{"compound": "Hf3Al7Si2", "space_group": "I-4m2, No. 119", "method": "DFT (r2SCAN)", "incompressibility [GPa]": 121}
{"compound": "CoTe2", "space_group": "P-3m1, No. 164", "method": "r²SCAN+rVV10", "incompressibility [GPa]": 54}
{"compound": "TaO2Br", "space_group": "P4/mmm, No. 123", "method": "DFT (r2SCAN)", "incompressibility [GPa]": 48}
{"compound": "ordered Cd0.5Zn0.5As2", "space_group": "Pc, No. 7", "method": "DFT (r2SCAN)", "incompressibility [GPa]": 55}
{"compound": "NiV2O6", "space_group": "C2/m, No. 12", "method": "r²SCAN+U", "incompressibility [GPa]": 64}
{"compound": "Cu2SCl", "space_group": "I-42d, No. 122", "method": "DFT (r2SCAN)", "incompressibility [GPa]": 64}
{"compound": "Dy2Cu2Ge3", "space_group": "Cmcm", "method": "DFT (r2SCAN)", "incompressibility [GPa]": 104}
{"compound": "ScSnS3", "space_group": "C2/m, No. 12", "method": "DFT (r2SCAN)", "incompressibility [GPa]": 42}
{"compound": "MoSe2", "space_group": "P-6m2, No. 187", "observed": "MoSe2 (P63/mmc): bulk modulus 45.7 GPa", "method": "r²SCAN+rVV10", "incompressibility [GPa]": 50}
{"compound": "TbBiV2W2O12", "space_group": "Pc, No. 7", "method": "r²SCAN+U", "incompressibility [GPa]": 155}
{"compound": "TaCoSi", "space_group": "F-43m", "method": "DFT (r2SCAN)", "incompressibility [GPa]": 219}
{"compound": "LuGaO3", "space_group": "P6_3/mmc, No. 194", "method": "DFT (r2SCAN)", "incompressibility [GPa]": 192}
{"compound": "BaPb14Ti16SnO48", "space_group": "P4mm", "method": "DFT (r2SCAN)", "incompressibility [GPa]": 72}
{"compound": "Cr2Mn6Cu3Al8Si10", "space_group": "I4/mmm, No. 139", "method": "DFT (r2SCAN)", "incompressibility [GPa]": 182}
{"compound": "half-Heusler HfNiSn", "space_group": "F-43m", "method": "DFT (r2SCAN)", "incompressibility [GPa]": 138}
{"compound": "RaTiSe3", "space_group": "P2_1, No. 4", "system": "NM calculation", "method": "r²SCAN+rVV10", "incompressibility [GPa]": 43}